{"compound": "In2TeS5", "space_group": "Pnma", "method": "HSE06", "theoretical band gap [eV]": 1.11}
{"compound": "tetragonal ZnPtO2", "space_group": "P-4m2, No. 115", "method": "HSE06", "theoretical band gap [eV]": 0.83}
{"compound": "orthorhombic RaNiO3", "space_group": "Imma, No. 74", "method": "HSE06", "theoretical band gap [eV]": 3.29}
{"compound": "trigonal Sn11GeSe24", "space_group": "P-3m1, No. 164", "method": "HSE06", "theoretical band gap [eV]": 0.83}
{"compound": "hexagonal Zr3Nb2N6", "space_group": "P63/mmc, No. 194", "method": "HSE06", "theoretical band gap [eV]": 0.00}
{"compound": "Zn2Pt3O8", "space_group": "P4332", "method": "HSE06", "theoretical band gap [eV]": 2.50}
{"compound": "monoclinic TiSi2O6", "space_group": "C2, No. 5", "method": "GW (G₀W₀@r2SCAN)", "theoretical band gap [eV]": 7.71}
{"compound": "trigonal MgGa2Ge2", "space_group": "P-3m1, No. 164", "method": "r2SCAN+rVV10", "theoretical band gap [eV]": 0.00}
{"compound": "monoclinic Cs2Li2HfO4", "space_group": "C2/m, No. 12", "method": "HSE06", "theoretical band gap [eV]": 4.78}
{"compound": "rhombohedral SrCdSn2O6", "space_group": "R3, No. 146", "method": "HSE06", "theoretical band gap [eV]": 3.32}
{"compound": "orthorhombic HgP2", "space_group": "Pna21, No. 33", "method": "HSE06", "theoretical band gap [eV]": 1.92}
{"compound": "2H-CuAlO2", "method": "HSE06", "theoretical band gap [eV]": 3.48}